H at an interstitial site in amorphous In-Ga-Mg oxide (In:Ga:Mg = 1:1:1 at. ratio), 18 electron-trapping sites sampled, Fermi level at the CBM by DD-PBE0 (remark: a learned potential made the glass; not checked against measurements) => fraction of sites with stable charge state -1 78 %, fraction of sites with stable charge state +1 22 %